| compound | case | theory | work function [eV] |
|---|---|---|---|
| ReSSe | freestanding sheet | PBE | 4.2 |